Calculated properties

r²SCAN+rVV10 with HSE06 band edges gives YScO3(110) [Pnma] covered by GeSb2Te4(0001) [R-3m] a valence-band offset (GeSb2Te4 minus YScO3) of 1.72 eV and a conduction-band offset (GeSb2Te4 minus YScO3) of -4.36 eV.
r²SCAN+rVV10 gives NdSe(100) [Fm-3m] on top of ZnIn2Se4(100) [I-4] a minimum interfacial distance of 2.93 Å and an interface dipole (ID) of -2.14 eV.
r²SCAN+rVV10 gives P63/mcm Y5Ge3(10-10) on P4/mbm Hf3Si2(110) a W_sep of 3.28 J m-2, a minimum interfacial distance of 2.57 Å and an interfacial contact potential of -1.37 eV.
r²SCAN+rVV10 with HSE06 band edges predicts that Imm2 Cu2GeTe3(101) on F-43m ZnS(111)A (remark: this method failed a lab check: a barrier's change between two metals on one substrate) has an electron barrier height of 1.92 eV and a hole barrier height of 1.48 eV.
r²SCAN+rVV10 predicts that Li2AgSb(110) [F-43m] on top of RuGe(110) [P213] has a W_sep of 1.82 J m-2, a minimum interfacial distance of 2.58 Å and an interface dipole (ID) of -1.19 eV.
r²SCAN+rVV10 predicts that Cr3Si(100) [Pm-3n] on top of W(100) [Im-3m], fit 2 has a W_sep of 6.48 J m-2, a minimum interfacial distance of 2.54 Å and an interfacial contact potential of -0.392 eV.
r²SCAN+rVV10 predicts that Co2Si(001) [Pnma] on top of YOF(0001) [R-3m], fit 2 has a minimum interfacial distance of 2.20 Å and an interface dipole (ID) of 0.968 eV.
r²SCAN+rVV10 with HSE06 band edges gives Ti-terminated PbTiO3(100) with a Rh(111) overlayer an electron barrier height of 1.12 eV.
r²SCAN+rVV10 gives ZrSi2(010) [Cmcm] on top of SrMnO3(100) [Pm-3m] a minimum interfacial distance of 2.07 Å and an interface dipole (ID) of -2.48 eV.
r²SCAN+rVV10 gives KErTe2(10-14) [R-3m] on top of TiO2(100) [P42/mnm] a W_sep of 0.757 J m-2, a minimum interfacial distance of 2.22 Å and an interface dipole (ID) of -0.608 eV.
r²SCAN+rVV10 gives PrHg(111) [Pm-3m] on top of PbO(100) [Pbcm] a minimum interfacial distance of 2.42 Å and an interface dipole (ID) of 0.0859 eV.
r²SCAN+rVV10 with HSE06 band edges predicts that BaAgP(10-10) [P63/mmc] covered by InGaSb2(001) [P-4m2] [zincblende (100)] has a valence-band offset (InGaSb2 minus BaAgP) of 0.0855 eV and a conduction-band offset (InGaSb2 minus BaAgP) of -0.537 eV.
r²SCAN+rVV10 with HSE06 band edges predicts that VRh3(110) [Pm-3m] on top of ZrO2(110) [Fm-3m] (remark: this method failed a lab check: a barrier's change between two metals on one substrate) has an electron barrier height of 1.33 eV and a hole barrier height of 3.67 eV.
r²SCAN+rVV10 predicts that Fm-3m Ir(110) on I-42d CuGaSe2(110) (remark: this method failed a lab check: work of separation) has a W_sep of 2.80 J m-2.
r²SCAN+rVV10 with HSE06 band edges predicts that P-4m2 HgCdTe2(001) [zincblende (100)] on Imm2 SrSi6N8(100) has a valence-band offset (HgCdTe2 minus SrSi6N8) of 1.30 eV and a conduction-band offset (HgCdTe2 minus SrSi6N8) of -2.70 eV.
r²SCAN+rVV10 predicts that La3TaO7(110) [Cmcm] on top of PbI2(0001) [P63mc] [4H polytype] has a W_sep of 0.436 J m-2, a minimum interfacial distance of 2.12 Å and an interface dipole (ID) of -0.911 eV.